DFT results

Zr3S in Cmcm by r2SCAN → lattice constant a 3.639 Å, lattice constant b 10.17 Å, lattice constant c 8.460 Å
BeCdSe2 in I-42d by PBEsol → hole mass (harmonic mean over directions) 0.355 m_e
V6Fe7 in R-3m by r²SCAN+rVV10 (remark: doubtful) → density of states within about 0.4 eV of the Fermi level 0.928 states/eV per atom, spin polarisation near the Fermi level 10.82 %, largest spin moment on one atom 2.524 μB
CuPt5Co4 in P4/mmm by MACE-MPA-0 (machine-learned potential) → bulk modulus 225 GPa
CuNiSrSi in R3m by SevenNet-0 (machine-learned potential) → elastic constant C44 13.13 GPa, Poisson's ratio (Hill average) 0.337, longitudinal speed of sound in a polycrystal 4.438 km/s, transverse speed of sound in a polycrystal 2.203 km/s, elastic Debye temperature 275.2 K
MoCs2Br6 in Fm-3m, sulfur on the bromine site, 1/24 substitution by HSE06 → density of states within about 0.4 eV of the Fermi level 0.007 states/eV per atom, net spin moment of the cell 7 μB, largest spin moment on one atom 1.632 μB
TiMo5Al2 in P-4m2 by r2SCAN → density of states within about 0.4 eV of the Fermi level 0.590 states/eV per atom
D0c AlPt3, vanadium on the aluminum site, 1/8 substitution by HSE06 → density of states within about 0.4 eV of the Fermi level 0.399 states/eV per atom